Simulation summary

compound  symmetry  case  theory  remark  result  measured
CuTi4InSe8  I-4m2, No. 119  neutral Cu antisite on the Se site (CuSe) (next to 1 Cu and 3 Ti), 28-atom simulation cell, with respect to the elemental phases  PET-OMat-S (machine-learned potential)  -  E_f 3.78 eV  -
Pd3Au4AgSn8  P-3m1, No. 164  -  r2SCAN+SOC  -  DOS within ~0.4 eV of E_F 0.355 states/eV per atom  -
W2MoCrN4  P-6m2  (11-20) surface, 7.0 Å film  r2SCAN+rVV10  -  surface energy γ 2.84 J m⁻²  -
Ti3Cu4Ge2(10-10) slab  P-62m, No. 189  15.9 Å thick film  DFT-r2SCAN  -  DOS within ~0.2 eV of E_F 0.553 states/eV per atom  -
Sc2Zr2O7  C2/m, No. 12  -  rSCAN  doubtful  hole eff. mass (directional harmonic avg.) 2.638 m_e  -
Ru2Co3Al5  P4/mmm  -  DFT-PBEsol  -  DOS within ~0.4 eV of E_F 0.554 states/eV per atom  -
NiCu3  P-6m2  -  DFT-PBEsol  -  calculated E_g 0.00 eV  Cu0.75Ni0.25 (alloy, Fm-3m): band gap 0 eV (metallic, no gap)
La2Pd3TiGe4  P-4m2, No. 115  neutral Pd antisite on the Ge site (PdGe) (site 1 of 3), 30-atom supercell  r2SCAN+rVV10  -  DOS within ~0.4 eV of E_F 0.493 states/eV per atom  -
Y2CuO4  I4/mmm, No. 139  -  DFT-r2SCAN  -  calculated E_g 0.00 eV  -
Y2CI2  -  Sc at the Y position (ScY) in a sheet, 1 in every 14 substituted  DFT-r2SCAN  -  ionization potential 5.36 eV  -
LaPd8Ni4  I4/mmm, No. 139  neutral Ni-site vacancy (VNi), 26-atom simulation cell, with respect to the elemental phases  DFT-PBEsol  doubtful: it relaxed to a cell whose proportions differ from the given one's by over 8%  E_f 1.21 eV  -
Ni2CuAl4(0 1 0) slab  Amm2, No. 38  4.1 Å thick film  PET-OMat-S (machine-learned potential)  -  surface energy γ 1.80 J m⁻²  -